Compound & System & Method & Remark & Calculated mean energy of the Se p level in the gap (above the valence band edge) [eV] & Calculated bottom of the Se p level in the gap (above the valence band edge) [eV] & Calculated top of the Se p level in the gap (above the valence band edge) [eV] & Fractional occupation of the Se p impurity level within the gap [%] & Share on Se of the Se p level in the gap [%] \\
\hline
β-Ga$_{2}$O$_{3}$:Se (C2/m) with [Se] = 1.6×10²¹ cm⁻³ (2.78% of the O sites) & periodic array of neutral dopants, site beside 3 Ga (1 of them tetrahedral), at the undoped r2SCAN lattice, no spin-orbit coupling & HSE06 on r²SCAN geometries & not checked against measurements & 0.93 & 0.50 & 1.17 & 100 & 38 \\